DFT results

r2SCAN meta-GGA gives Pb substituting for Mn in MnCo2Al (Fm-3m) (12.5% Pb) a density of states N(E) averaged over approximately EF ± 0.4 eV of 0.673 states/eV per atom, a spin polarization around the Fermi energy of 8.29 %, a total spin moment per cell of 33.25 μ_B and a largest local spin magnetic moment μ_spin of 3.117 μ_B.

DFT (PBEsol) predicts that the (001) facet of Cu4MgP2 (P42/mnm, No. 136) (film thickness 9.3 Å) has a surface energy σ of 1.11 J/m2.

HSE06 hybrid DFT gives a (110) film of B4CO4 (about 12 Å thick (on the ordered crystal's own axes), with Se for the outermost O) a calculated minimum direct energy gap of 2.532 eV.

mBEEF gives BiBaLi (P63/mmc, No. 194) (remark: doubtful: it includes the strain energy of another functional's geometry) a formation energy per atom of -0.94 eV per atom.

DFT (PBEsol) gives InAu6Sb (P-6m2, No. 187) a V/N of 18.4 Å³ per atom.

HSE06 hybrid DFT predicts that the (11-20) facet of SrBa2Sb2 (P-3m1, No. 164) (film thickness 8.6 Å) has a conduction band minimum below the vacuum level of 2.40 eV.

HSE06 hybrid DFT gives the (010) surface of Sc2IrCoGa4 (Amm2) (8.1 Å film) a workfunction of 4.41 eV.

HSE06 hybrid DFT gives a (11-20) film of HgAsP (about 9 Å thick (on the ordered crystal's own axes), with Bi for the outermost P) a calculated minimum direct energy gap of 0.371 eV.